Computed values

| Crystal | Symmetry | Method | ΔEf [eV atom⁻¹] |
|---|---|---|---|
| ZrMo3P4 | P-6m2 | DFT (r2SCAN) | -0.86 |
| Li6Al5H5 | R-3m | r²SCAN+rVV10 | -0.29 |
| K5Br7 | C2/m | r²SCAN+rVV10 | -1.63 |
| ThFe2B2 | I4/mmm | DFT (r2SCAN) | -0.28 |